First-principles data

Task: estimate the MACE-MPA-0 (machine-learned potential) result for Nb6TaMo4Ti intermetallic [Immm].
Answer: transverse speed of sound in a polycrystal 2.087 km/s and elastic Debye temperature 273.4 K

Task: estimate the DFT-PBEsol result for Sc2S2Te [Immm].
Answer: transverse speed of sound in a polycrystal 2.883 km/s and elastic Debye temperature 329.7 K

Q: What does MACE-MPA-0 (machine-learned potential) give for GaAlCaB2O7 [R3c]?
A: The transverse speed of sound in a polycrystal is 3.640 km/s and the elastic Debye temperature is 507.1 K.

Task: estimate the DFT (r2SCAN) result for LaY6LuSi8 (lanthanum yttrium lutetium silicide) [Cm].
Answer: transverse speed of sound in a polycrystal 3.514 km/s and elastic Debye temperature 411.8 K

Q: What does PET-OMat-S (machine-learned potential) give for AlGaMgSe2STe [P1]?
A: The transverse speed of sound in a polycrystal is 2.182 km/s and the elastic Debye temperature is 240.4 K.

Task: estimate the DFT-PBEsol result for Ba2SrAlO (barium strontium aluminum oxide) [P4/mmm].
Answer: transverse speed of sound in a polycrystal 2.225 km/s and elastic Debye temperature 237.6 K

Q: What does DFT-PBEsol give for Ba5Se4Te [Immm]?
A: The transverse speed of sound in a polycrystal is 2.046 km/s and the elastic Debye temperature is 204.3 K.

Q: What does PET-OMAD-S (machine-learned potential) give for Y4Si5Ge [C2/m]?
A: The transverse speed of sound in a polycrystal is 3.428 km/s and the elastic Debye temperature is 418.0 K.

Task: estimate the SevenNet-l3i5 (machine-learned potential) result for IrRh3P8 (iridium rhodium phosphide) [P1].
Answer: transverse speed of sound in a polycrystal 2.505 km/s and elastic Debye temperature 338.7 K

Q: What does PET-OMat-S (machine-learned potential) give for Cd4Mg2Te3Se3 [P1]?
A: The transverse speed of sound in a polycrystal is 1.714 km/s and the elastic Debye temperature is 180.2 K.

Task: estimate the MACE-MPA-0 (machine-learned potential) result for Bi2Ba4KRbO10 [C2/m].
Answer: transverse speed of sound in a polycrystal 2.242 km/s and elastic Debye temperature 275.1 K

Task: estimate the MACE-MPA-0 (machine-learned potential) result for FeCoPt2Ni3 intermetallic [P2/m].
Answer: transverse speed of sound in a polycrystal 2.620 km/s and elastic Debye temperature 372.6 K

Q: What does DFT (r2SCAN) give for HfV3 intermetallic [Fm-3m] (remark: doubtful)?
A: The transverse speed of sound in a polycrystal is 1.266 km/s and the elastic Debye temperature is 173.2 K.

Q: What does hybrid DFT (HSE06) give for Cu2Sr3BaSi4O14 [Cm]?
A: The transverse speed of sound in a polycrystal is 3.265 km/s and the elastic Debye temperature is 447.3 K.

Q: What does DFT-PBEsol give for Co2Ni2Cu intermetallic [P-3m1]?
A: The transverse speed of sound in a polycrystal is 3.275 km/s and the elastic Debye temperature is 496.7 K.

Task: estimate the MACE-MPA-0 (machine-learned potential) result for Ta3NbIr5 intermetallic [Imm2].
Answer: transverse speed of sound in a polycrystal 2.350 km/s and elastic Debye temperature 312.5 K

Q: What does PET-OMAD-S (machine-learned potential) give for Y2Pt10Al3Ga [Amm2]?
A: The transverse speed of sound in a polycrystal is 2.181 km/s and the elastic Debye temperature is 291.5 K.

Task: estimate the MACE-MPA-0 (machine-learned potential) result for AlAgSiTeSe3 [P1].
Answer: transverse speed of sound in a polycrystal 1.886 km/s and elastic Debye temperature 208.4 K